First-principles data

Compound, System, Functional, Remark, NQCC C_Q for ¹⁷O [MHz]
low-density a-InGaZnO4 (ρ = 4.75 g/cm³), "O atom (bonded to 2 In and 2 Zn at 1.99 to 2.40 Å), pristine structure from quench run 5", LAK on r²SCAN geometries, such values missed their lab check; a learned potential made the glass, 2.54